{"compound": "bare (110)-oriented molybdenum surface", "system": "surface Mo atom (bonded to H and 10 Mo, and to 3 C of the adsorbate; 0.2 Å above the adsorbate-free surface's top heavy atom) beside reacted Mo(C6H6)2 (split into C12H11Mo (on Mo) and H (on Mo)), coverage 0.89 per nm²", "method": "r2SCAN on r2SCAN+rVV10 geometries", "remark": "other products may be lower", "Bader charge of Mo (ground state) [e]": 0.46, "Bader charge of Mo (with the core hole, counting its charge) [e]": 0.00}